{"formula": "AuRh3Zn4", "sg": "Pmmm", "case": "gold-site cadmium, 1-in-4 replacement", "xc": "OFR2", "density of states within about 0.4 eV of the Fermi level [states/eV per atom]": 0.333}
{"formula": "In5Pt11", "sg": "P2/m", "case": "neutral platinum antisite on the indium site (next to 12 Pt), periodic cell with 32 atoms", "xc": "HSE", "density of states within about 0.4 eV of the Fermi level [states/eV per atom]": 0.458}
{"formula": "Ge2NbSb2V", "sg": "P4mm", "xc": "rev-vdW-DF2", "density of states within about 0.4 eV of the Fermi level [states/eV per atom]": 0.334}
{"formula": "Al3Cu2RhZr3", "sg": "P-62m", "xc": "HSE", "density of states within about 0.4 eV of the Fermi level [states/eV per atom]": 0.545, "shear modulus (Hill average) [GPa]": 66.24, "Young's modulus (Hill average) [GPa]": 170.9, "elastic constant C11 [GPa]": 210.9, "elastic constant C12 [GPa]": 91.24, "elastic constant C13 [GPa]": 109.6}
{"formula": "GeNiPd", "sg": "P4/nmm", "case": "palladium-site indium, 25% In substitution", "xc": "r2SCAN+rVV10", "density of states within about 0.4 eV of the Fermi level [states/eV per atom]": 0.462}
{"formula": "A15 IrTi3", "case": "titanium-site palladium, 1-in-24 replacement", "xc": "HSE", "density of states within about 0.4 eV of the Fermi level [states/eV per atom]": 0.799}
{"formula": "AlIr7", "sg": "Fm-3m", "xc": "optPBE-vdW", "density of states within about 0.4 eV of the Fermi level [states/eV per atom]": 0.859}
{"formula": "δ′-Ti2N", "sg": "I41/amd", "xc": "r2SCAN-L", "density of states within about 0.4 eV of the Fermi level [states/eV per atom]": 0.496}
{"formula": "BiIn2NiPd", "sg": "P3m1", "xc": "AM05", "density of states within about 0.4 eV of the Fermi level [states/eV per atom]": 0.498}
{"formula": "ZrVB4", "sg": "P6/mmm", "case": "Hf substituting for Zr, 1 in 4", "xc": "r²SCAN", "density of states within about 0.4 eV of the Fermi level [states/eV per atom]": 0.327}
{"formula": "Y2Sc6O", "sg": "Fm-3m", "case": "F substituting for O, 1 in 4", "xc": "GGA-PBEsol", "density of states within about 0.4 eV of the Fermi level [states/eV per atom]": 1.384}
{"formula": "C3Hf5Sn2", "sg": "P-1", "xc": "WC", "density of states within about 0.4 eV of the Fermi level [states/eV per atom]": 0.273}
{"formula": "awaruite (FeNi3)", "case": "nickel-site rhenium, 1-in-24 replacement", "xc": "LDA", "density of states within about 0.4 eV of the Fermi level [states/eV per atom]": 1.093, "spin polarisation near the Fermi level [%]": -49.32, "largest spin moment on one atom [μB]": 2.749}
{"formula": "Au4BiIn", "sg": "Cmcm", "xc": "HSE", "remark": "doubtful: it relaxed to a cell whose proportions differ from the given one's by over 8%", "density of states within about 0.4 eV of the Fermi level [states/eV per atom]": 0.285}
{"formula": "YCoRuGe2", "sg": "I-4m2", "case": "As substituting for Ge, 25% As", "xc": "HSE", "density of states within about 0.4 eV of the Fermi level [states/eV per atom]": 0.269}
{"formula": "Mg3Ir2RhIn3", "sg": "P-62m", "case": "neutral B interstitial, 27-atom cell", "xc": "GGA-PBEsol", "density of states within about 0.4 eV of the Fermi level [states/eV per atom]": 0.402}